Calculated properties

Pt3Si(010) surface (space group C2/m, No. 12), 7.8 Å thick film
functional: PBEsol
density of states within about 0.2 eV of the Fermi level: 0.599 states/eV per atom

CuCr2C (space group Pmmn, No. 59)
functional: r²SCAN
remark: doubtful: it includes the strain energy of another functional's geometry
formation energy: 0.24 eV per atom

Na2BiSbTe4 (space group P2/m), neutral Bi vacancy, 32-atom cell, from the pure elements
functional: LDA
formation energy: 3.13 eV

Zn5S2SeTe2(11-20) surface (space group R3m, No. 160), 4.0 Å thick film
functional: LDA
ionization energy: 5.86 eV

InAgAu2Co (space group P3m1, No. 156), Ru_Co, 1-in-6 replacement
functional: r²SCAN
remark: doubtful
net spin moment of the cell: 10.11 μB

Ti3GeO8 (space group Cmmm), neutral Ti vacancy (site 2 of 2), 24-atom cell
functional: TM
calculated widest gap near the Fermi level: 1.629 eV
calculated gap between filled and empty levels: 0.000 eV

Al4Ga3CuCa2 (space group C222, No. 21), Ge_Ga (5-fold site), 1-in-9 replacement
functional: PBEsol
substitution energy: 0.07 eV

CsRb2TaS2Se2 (space group Fmm2)
functional: r²SCAN
density: 4.041 g/cm³
mean distance to the nearest neighbour: 2.711 Å
lattice constant a: 10.41 Å
lattice constant b: 12.63 Å
lattice constant c: 8.841 Å
mean distance from Rb to its 6 nearest neighbours: 3.480 Å

InPd3(10-10) surface (space group P63/mmc, No. 194), 9.8 Å thick film
functional: rVV10
calculated band gap: 0.00 eV

Rh8In (space group I4/mmm), (110) surface, 11.5 Å film
functional: LDA
surface energy: 3.09 J/m²

CdPb3S2Se2(11-20) surface (space group R-3m, No. 166), 10.4 Å thick film
functional: optB86b-vdW
remark: doubtful: it includes the strain energy of another functional's geometry
surface energy: 0.56 J/m²

SnInCu(100) surface (space group P4/nmm, No. 129), 4.5 Å thick film
functional: PBEsol
remark: doubtful
density of states within about 0.2 eV of the Fermi level: 0.378 states/eV per atom

Pd3Te2 (space group R32, No. 155), Vac_Pd×, 35-atom host supercell, Pd-rich regime
functional: r²SCAN
formation energy: 1.02 eV

Hg3SSe2 (space group Cmc21, No. 36)
functional: PET-OMAD-S (machine-learned potential)
bulk modulus: 52 GPa

Ni5Cr(110) surface (space group P4/mmm, No. 123), 8.6 Å thick film
functional: r²SCAN
mean distance to the nearest neighbour: 2.434 Å
distance between the film's outermost nuclei: 7.938 Å
shortest distance between two atoms: 2.408 Å

SnTiSc2N (space group P4/mmm, No. 123)
functional: SevenNet-l3i5 (machine-learned potential)
bulk modulus: 106 GPa